{"compound": "HfZr2TiO8", "space_group": "No. 82", "method": "hybrid DFT (HSE06)", "remark": "doubtful: it includes the strain energy of another functional's geometry", "energy of mixing from HfZrO4 and ZrTiO4 in the I41/a structure [meV/atom]": 2.578}